First-principles data

## tetragonal Pd6SbTe2 in I4mm, tetragonal, +1% equibiaxial strain in (001), other strain components zero
r2SCAN+rVV10 results
density of states within about 0.2 eV of the Fermi level: 0.489 states/eV per atom
energy relative to the unstrained cell: 2.202 meV/atom
mean in-plane stress, positive in tension: 2.061 GPa